First-principles data

According to r²SCAN0, LiBaSr3Bi3O12 (R-3m) has a computed band gap of 3.09 eV.
According to DFT (r2SCAN), a (1 0 1) slab of PtCuGa<sub>4</sub> (P4/mmm) (13.5 Å thick film) has a work function of 4.40 eV.
At the HSEsol level, neutral Sc on the Sr site in Sr2ScRuO6 (R-3) (30-atom cell) (remark: not the ground state; doubtful) shows a computed widest gap near the Fermi level of 1.449 eV.
At the r²SCAN+rVV10 level, a (1 0 0) slab of BaCoSi<sub>2</sub> (Pmmn) (9.7 Å thick film) shows a surface energy of 1.28 J/m².
At the DFT (r2SCAN) level, a (10-10) slab of Zr<sub>3</sub>PdAu<sub>2</sub>Zn<sub>3</sub> (P-62m) (6.4 Å thick film) (remark: doubtful: it includes the strain energy of another functional's geometry) shows a surface energy of 1.88 J/m².
At the rVV10 level, a two-dimensional crystal of ordered W<sub>0.5</sub>Mo<sub>0.5</sub>SeTe (Cm) (number of layers: 3) shows a cleavage energy of 0.46 J/m².
According to DFT (PBEsol), a Bi<sub>Ta</sub> center in Sr<sub>3</sub>Ta<sub>2</sub>O<sub>7</sub> (I4/mmm) (1/4 substitution) has a density of states within about 0.4 eV of the Fermi level of 0.287 states/eV per atom.
According to DFT (PBEsol), a (0 0 1) slab of MnP-type rhodium monogermanide (9.7 Å thick film) has a surface energy of 1.81 J/m².